Calculated properties

Q: What does r²SCAN give for hexagonal Na$_{2}$CaHg$_{3}$Tl$_{3}$ in P6$_{3}$/mcm?
A: The volume is 26 Å³ per atom.

Task: estimate the r2SCAN+U result for orthorhombic Sr$_{4}$FeO$_{5}$ in Immm.
Answer: volume 16 Å³ per atom